Simulation summary

Formula	Case	Theory	Remark	E_B(Zn 2p) − ⟨E_B(Zn 2p, defect-free film)⟩ [eV]
low-density non-crystalline InGaZnO4 (mass density 5.24 g/cm³)	Zn atom (with a share of the trapped electrons; neighbours O at 2.02, 2.03 and 2.07 Å; nearest metal Ga at 2.63 Å; 1.59 Å from the defect) at an O vacancy holding one H (charge -1; as H on metal; the missing O was bonded to 1 Ga and 2 Zn; nearest metals Zn at 1.3 Å, Zn at 1.6 Å, Ga at 1.7 Å, In at 3.1 Å and Zn at 3.5 Å)	r²SCAN ΔSCF	not checked against measurements; a learned potential made the glass; metals trap two of the electrons, and in HSE06 such forms are almost never as stable as charge +1; without the cell's charged background, about 0.2 eV higher per unit of positive charge	-0.06